First-principles data

Calculations on ClH2N3Sr6 (P-3m1, trigonal) with r2SCAN meta-GGA yield a ΔE_f of -1.07 eV per atom.